DFT results

Q: What does CCSD(T)//ωB97X-D3(BJ) give for the gas-phase dissociative ionization e⁻ + AlCl(SMe) → Al(SMe)⁺ + Cl + 2 e⁻ (remark: not checked against measurements)?
A: The thermochemical threshold energy at 0 K is 11.59 eV.

Task: estimate the B2GP-PLYP-D3(BJ)//ωB97X-D3(BJ) result for the gas-phase dissociative ionization e⁻ + Mg(NEtMe)(OH) → Mg(NEtMe)⁺ (rearranged) + OH + 2 e⁻ (remark: not checked against measurements).
Answer: thermochemical threshold energy at 0 K 11.31 eV

Q: What does r²SCAN-D4//ωB97X-D3(BJ) give for the dissociative attachment of a free electron to CHI2 (gas phase, products CI2⁻ and H) (remark: not checked against measurements)?
A: The thermochemical threshold energy at 0 K is 1.54 eV.

Task: estimate the r²SCAN-D4//ωB97X-D3(BJ) result for the gas-phase dissociative ionization e⁻ + guan → (CH3)2NC(N)NCH(CH3)2 + iPr⁺ + 2 e⁻ (parent molecule: the neutral radical of the N,N'-diisopropyl-2-dimethylamidoguanidinato ligand) (remark: not checked against measurements).
Answer: thermochemical threshold energy at 0 K 10.16 eV

Q: What does ωB97M-V//ωB97X-D3(BJ) give for the gas-phase dissociative electron attachment e⁻ + SiHFBr2 → SiHFBr⁻ + Br (remark: not checked against measurements)?
A: The thermochemical threshold energy at 0 K is 1.74 eV.

Q: What does ωB97M-V//ωB97X-D3(BJ) give for the gas-phase dissociative ionization e⁻ + Y(SMe)3 → Y(SMe)2 + SMe⁺ + 2 e⁻ (remark: not checked against measurements)?
A: The thermochemical threshold energy at 0 K is 13.07 eV.

Q: What does ωB97M-V//ωB97X-D3(BJ) give for the gas-phase dissociative ionization e⁻ + Ru(iPrCp) → Ru⁺ + iPrCp + 2 e⁻ (remark: not checked against measurements; an atom's spin-orbit lowering may be too small)?
A: The thermochemical threshold energy at 0 K is 10.18 eV.

Task: estimate the PBE0-D3(BJ)//ωB97X-D3(BJ) result for the gas-phase dissociative electron attachment e⁻ + Se(iPr) → Se + iPr⁻ (remark: not checked against measurements).
Answer: thermochemical threshold energy at 0 K 2.94 eV

Q: What does PBE0-D3(BJ)//ωB97X-D3(BJ) give for the gas-phase dissociative ionization e⁻ + BMe2(OiPr) → BMe(OiPr) + CH3⁺ + 2 e⁻ (remark: not checked against measurements)?
A: The thermochemical threshold energy at 0 K is 14.21 eV.

Q: What does B2GP-PLYP-D3(BJ)//ωB97X-D3(BJ) give for the gas-phase ion-pair formation e⁻ + SiCl2(OMe) → SiCl2⁻ + OCH3⁺ (rearranged) + e⁻ (remark: not checked against measurements)?
A: The thermochemical threshold energy at 0 K is 9.11 eV.

Q: What does r²SCAN-D4//ωB97X-D3(BJ) give for the gas-phase dissociative ionization e⁻ + WCp(CO)2 → WCp(CO)⁺ + CO + 2 e⁻ (remark: not checked against measurements; a ground state's spin is unsure)?
A: The thermochemical threshold energy at 0 K is 9.28 eV.

Task: estimate the B2GP-PLYP-D3(BJ)//ωB97X-D3(BJ) result for the gas-phase dissociative ionization e⁻ + MoO2(NEt2) → MoO(NEt2)⁺ (rearranged) + O + 2 e⁻ (remark: not checked against measurements).
Answer: thermochemical threshold energy at 0 K 13.47 eV

Q: What does PBE0-D3(BJ)//ωB97X-D3(BJ) give for the gas-phase dissociative electron attachment e⁻ + SiMe3(vinyl) → SiMe3⁻ + C2H3 (remark: not checked against measurements)?
A: The thermochemical threshold energy at 0 K is 3.40 eV.

Q: What does r²SCAN-D4//ωB97X-D3(BJ) give for the electron-induced dipolar dissociation of gaseous TaF3Cl2 into Cl⁻ and TaF3Cl⁺ (remark: not checked against measurements)?
A: The thermochemical threshold energy at 0 K is 8.12 eV.

Task: estimate the r²SCAN-D4//ωB97X-D3(BJ) result for the gas-phase dissociative electron attachment e⁻ + WCl5(NHMe2) → WCl4(NHMe2)⁻ + Cl (remark: not checked against measurements).
Answer: thermochemical threshold energy at 0 K 1.07 eV

Q: What does B2GP-PLYP-D3(BJ)//ωB97X-D3(BJ) give for the electron-induced dipolar dissociation of gaseous MgClI into Cl⁻ and MgI⁺ (remark: not checked against measurements)?
A: The thermochemical threshold energy at 0 K is 8.54 eV.